Compound & System & Method & Remark & s-orbital spin population in the atom's PAW sphere [electrons] & p-electron spin moment of the atom within its PAW sphere [electrons] & d-orbital spin population in the atom's PAW sphere [electrons] \\
\hline
amorphous InGaZnO$_{4}$ with a low mass density of 5.53 g cm⁻³ & Zn atom (neighbours O at 1.82, 1.93 and 2.02 Å; nearest metal Zn at 2.54 Å; 3.91 Å from the defect) at an O vacancy holding one H (charge 0; as H on metal; the missing O was bonded to 3 In and 1 Ga; nearest metals Ga at 1.9 Å, In at 2.6 Å, In at 2.6 Å, In at 3.2 Å and Ga at 3.2 Å) & LAK on r2SCAN geometries & a learned potential made the glass; this form is never the stable one in HSE06 & 0.028 & 0.055 & 0.023 \\
non-crystalline In–Ga–Zn oxide with [In]:[Ga]:[Zn] = 1:3:2 & Zn atom (neighbours O at 1.88, 1.91 and 2.20 Å; nearest metal Ga at 2.74 Å; 4.56 Å from the defect) at an O vacancy holding one H (charge 0; as H on metal; the missing O was bonded to 3 Ga; nearest metals Ga at 1.9 Å, Ga at 1.9 Å, Ga at 2.5 Å, Ga at 3.3 Å and Ga at 3.3 Å) & HSE06 on r2SCAN geometries & a learned potential made the glass; this form is never the stable one in HSE06 & 0.040 & 0.045 & 0.014 \\